reaction Rh(CH2CHCH2)* → Rh* + CH2CHCH2* on Al/Rh-terminated RhAl(110) precovered with 3.0 Cl per nm², lateral cell area: 1.01 nm² by harmonic transition-state theory on rev-vdW-DF2 (remark: this method missed its lab check on clean surfaces' barriers; DFT didn't follow the whole path) -> log10 of the backward rate constant in s⁻¹ (300 °C, per site at unit coverages) 5.7
Ir(111), with a quarter layer of O in fcc hollows (2×2), I atom (bonded to Ti, and to Ir of the surface) of intact adsorbed TiI4, coverage 0.98 per nm² by PBEsol ΔSCF on r²SCAN+rVV10 geometries (remark: not checked against measurements; at best metastable, as a reacted form is lower; a bond of the surface opens) -> core-level I 3d5/2 binding-energy shift (relative to I bonded to Ti in gaseous titanium tetraiodide, after adding the adsorbate-free surface's work function) -1.52 eV
W interstitial in hydrogenated amorphous silicon carbonitride (a-SiCN:H, 39 at.% H), for q = 0, averaged over cells with only the lowest-energy site of each counted by r2SCAN (remark: this method missed its lab check; the glass is a bond-switching model) -> distance from W to its nearest atom 1.70 Å
amorphous In-Ga-Zn-O (In:Ga:Zn = 4:1:1), O atom (bonded to 4 In; 3.39 Å from the defect) at an O vacancy with one H 4.0 Å away (charge -1; as H on metal; the missing O was bonded to 4 In; the metals nearest to the vacant site are In at 1.7 Å, In at 1.9 Å, In at 2.0 Å, Zn at 3.7 Å and Ga at 3.8 Å) by r2SCAN (remark: not checked against measurements; a learned potential made the glass; metals trap two of the electrons, and in HSE06 such forms are almost never as stable as charge +1; without the cell's charged background, about 0.2 eV higher per unit of positive charge; with the core hole its sign may differ) -> initial-state O 1s binding-energy shift (relative to its element's mean in the defect-free film) 0.15 eV, initial-state O 1s binding-energy shift (relative to the same atom without the defect) -0.16 eV
uncharged 180° domain wall in NbOI2-type TiOCl2 monolayer, started between two chains, two walls per 2 cells by PBEsol (remark: not checked against measurements; the wall may be at a saddle, and functionals differ widely) -> wall energy (negative if stripes are preferred) 0.20 meV/Å, peak polar displacement between the walls as a share of the uniform layer's 1
amorphous In-Ga-Zn-O (In:Ga:Zn = 1:3:6), In atom (bonded to 5 O; 3.82 Å from the defect) at interstitial H (charge -1; as H on metal; nearest metals Zn at 1.7 Å, Zn at 1.8 Å, Zn at 1.9 Å, Zn at 2.4 Å and Ga at 3.1 Å) by LAK on r²SCAN geometries (remark: such values missed their lab check, which had only other elements; a learned potential made the glass; usually not the lowest form at this charge; includes a lasting rearrangement of the glass) -> quadrupole coupling C_Q of ¹¹⁵In -372 MHz
the reaction AlH(CH3)2* → AlH(CH3)* + CH3* on Al-terminated θ-CuAl2(001) precovered with 2.2 hfac per nm², 1.83 nm² cell, hfac: hexafluoroacetylacetonate by optB88-vdW//rev-vdW-DF2 (remark: the same calculation in rev-vdW-DF2 missed its lab check on clean surfaces' barriers; the layer rearranges into a lower form than its reference; counts from the reactant's rearranged layer; the search may have missed a lower arrangement of the layer) -> activation barrier from the adsorbed reactant 0.22 eV
zinc blende AlN co-doped with 12.5% Sr and 12.5% Si on the cation sites, fully relaxed, single Al36Sr6Si6N48 SQS by r2SCAN (remark: the same calculation in HSE06 missed its lab check) -> calculated band gap (counting any defect levels) 2.51 eV
Pd_5 cluster on the clean TiC(100) surface, lowest-lying isomer found, unreacted with the support by RPBE (remark: the same calculation in r2SCAN+rVV10 missed its lab check; this method wrongly makes the bulk metal magnetic) -> energy per atom relative to the bulk metal 0.26 eV
N vacancy close to the GaN(0001)/Al2SiO5 interface, interface 1: Ga-polar GaN(0001) against Al2SiO5, site 1.5 Å into GaN with 4 Ga neighbours by TASK (remark: one site in one model; the defect moves or rebonds away from this site; includes a wider rearrangement of the stack; not converged with the cell's size; the same calculation in HSE06 missed its lab check) -> effective correlation energy U (charge +2) -0.13 eV, effective correlation energy U (charge +1) 0.82 eV
non-crystalline Ga-Zn oxide of metal composition Ga:Zn = 1:5, O vacancy holding one H (charge 0; as H on metal; the missing O was bonded to 2 Ga and 1 Zn; nearest metals Ga at 1.9 Å, Ga at 2.1 Å, Zn at 2.5 Å, Zn at 2.8 Å and Zn at 2.8 Å) by HSE06 (remark: not checked against measurements; a learned potential made the glass; it may ionize in a larger cell) -> energy relative to the mean of the two neighbouring charge states (positive if this form is never stable) 1.09 eV
monoclinic zirconia (P21/c), nearest-neighbor Hf_Zr–O_i pair, charge +1, spin 1/2, about C1 symmetry, nucleus: Zr with 7 O at 2.07 to 2.27 Å, 3.23 Å from the atom with the most spin by DD-PBE0 on HSE06 geometries (remark: this charge is never the stable one; the isotropic part lacks core polarization) -> axial ⁹¹Zr hyperfine coupling b (A∥ = a + 2b) -0.39 MHz
(100) surface of TiN, initially bare, where 5.6 N per nm² are each replaced by 3 F, recoil ejection of F from the surface, 0.71 nm² slab at 0 K, F launched along the outward normal from 2.81 Å below the top atom, 3 bonds to substrate Ti by r2SCAN -> mean length of its F-Ti bonds to the surface (before the kick) 2.18 Å, Bader charge of the kicked F (before the kick) -0.79 e, mean Bader charge of the Ti bonded to it (before the kick) 1.84 e
amorphous In-Ga-Zn oxide (In:Ga:Zn = 10:1:1), O atom (bonded to 3 In and 1 Ga; 2.75 Å from the defect) at an O vacancy holding one H (charge +1; as H on metal; the missing O was bonded to 2 Ga and 1 Zn; nearest metals Ga at 1.8 Å, Zn at 1.9 Å, Ga at 2.8 Å, Ga at 3.2 Å and In at 3.5 Å) by r2SCAN (remark: such values missed their lab check; a learned potential made the glass) -> quadrupole coupling C_Q of ¹⁷O -2.64 MHz, field-gradient asymmetry η 0.45
fluorinated wurtzite ZnO(10-10), with 11.9 F per nm², surface Zn atom (bonded to 3 O and 2 F; 1.4 Å below the adsorbate-free surface's top heavy atom) beside intact adsorbed EtSH, coverage 0.75 per nm² by r²SCAN on r²SCAN+rVV10 geometries (remark: the surface is metastable, as it has a lower form; a bond of the surface opens) -> Bader charge of Zn (ground state) 1.41 e, Bader charge of Zn (with the core hole, counting its charge) 2.00 e
H_i defect in amorphous In-W-Zn oxide, cation ratio In:W:Zn = 3:1:2, realization no. 2 of the 155-atom cell by DD-PBE0 (remark: a learned potential made the glass; not checked against measurements) -> transition level below conduction band (+1/-1, between each charge's most stable site, counting only the hydride at -1) 0.08 eV, transition level below conduction band (+1/-1, between each charge's most stable site) 0.59 eV
SiH2Cl2 on the Si-terminated RhSi(011) surface (MnP type, axes b < a < c) with a precoverage of 10.1 F per nm², lateral cell area: 1.58 nm² by optB88-vdW//rev-vdW-DF2 (remark: the same calculation in rev-vdW-DF2 missed its lab check on clean surfaces; the surface itself rearranges; the layer rearranges into a lower form than its reference; an adsorbed state may be short-lived; the layer has a lower arrangement that the search missed; may include a further rebuilding of the surface) -> change in adsorption energy from the clean surface (positive if weaker) 0.00 eV
substrate-free HfO2 film 6 cation layers thick, cut parallel to the (101) plane of the tetragonal P42/nmc crystal, indexed on a 3.6 × 3.6 × 5.2 Å cell, with 2 H2O taken up on each face, doped with 1 Ti for Hf per 45 Å² cell, dopants in the second cation layer at the face with the lower vacuum level before doping by LDA on r²SCAN+rVV10 geometries (remark: not checked against measurements; the doped film is only metastable) -> solution energy (taking up rutile TiO2 and giving off monoclinic HfO2) 0.022 eV per Ti
reaction of HF with Hf(OH)3–OHf(OH)3 (model compound for HfO2) that cleaves the Hf–O linkage in aqueous solution, plus 2 explicit H2O, etchant conc. 1 M, route beginning with attachment of the incoming group to the metal by ωB97M-V/SMD//B3LYP-D4 (remark: this method missed its lab check; includes the metal's uptake of water; the metal may hold too few waters; forms with a further bridge, which can be much lower, were left out) -> electronic energy of the reactant complex relative to the separated reactants -120.6 kJ/mol, electronic energy of the first transition state relative to the separated reactants (Hf-F forms and H transfer) -103.7 kJ/mol, electronic energy of the intermediate relative to the separated reactants (with the bond whole and a new group other than water on the metal) -198.9 kJ/mol, electronic energy of the second transition state relative to the separated reactants (Hf-O breaks) -138.4 kJ/mol, electronic energy of the product complex relative to the separated reactants -143.3 kJ/mol
Si(NHSiH3)(NH2)2-NH2 + NH4⁺/HF2⁻ reaction in water (Si–N cleavage, silicon nitride cluster model), explicit solvation by 3 extra waters, 1 molar etchant in preassociated form, associative channel by ωB97M-V/SMD//B3LYP-D4 (remark: this method missed its lab check) -> electronic energy of the reactant complex relative to the separated reactants -61.3 kJ/mol, electronic energy of the first transition state relative to the separated reactants (Si-F forms) -63.2 kJ/mol, electronic energy of the intermediate relative to the separated reactants (adduct) -111.7 kJ/mol, electronic energy of the second transition state relative to the separated reactants (Si-N breaks) -77.8 kJ/mol, electronic energy of the product complex relative to the separated reactants -145.1 kJ/mol
gaseous YCp2Br, name: bromobis(cyclopentadienyl)yttrium by r²SCAN-D4//ωB97X-D3(BJ) (remark: not checked against measurements) -> vertical ionization energy 7.89 eV, adiabatic ionization energy 7.82 eV, vertical electron affinity 0.54 eV, adiabatic electron affinity 0.71 eV, anion vertical detachment energy 0.71 eV
gaseous HfCl3(NEt2), name: trichloro(diethylamido)hafnium by binary-encounter-Bethe (BEB) theory on G0W0 levels//ωB97X-D3(BJ) (remark: not checked against measurements) -> total electron-impact ionization cross section at 70 eV 28.0 Å², total electron-impact ionization cross section at 100 eV 27.1 Å², total electron-impact ionization cross section at 200 eV 21.2 Å², total electron-impact ionization cross section at 500 eV 12.3 Å², total electron-impact ionization cross section at 1000 eV 7.40 Å²
one fluorine atom introduced into the amorphous Ru80P20 structure, one cell, migration-limiting saddle on the easiest endless route, neighbours Ru 2.00 Å, Ru 2.12 Å, P 2.16 Å, zero-point energy not included by r2SCAN (remark: not checked against measurements; for H in metallic glasses such barriers are mostly above the measured ones; a learned potential made the glass) -> activation energy of permeation (per atom, from F2 gas) 1.11 eV
β-Si3N4(0001) with 6.0 NH2/nm² and 6.0 NH/nm², band of the Si-N stretch of NH2 bonded to Si (2 modes per cell) at the reacting site before the step N-H* + SiMe3Cl → N-SiMe3* + HCl, A_cell = 1.5 nm² by PBEsol -> mean length of the stretching bonds 1.732 Å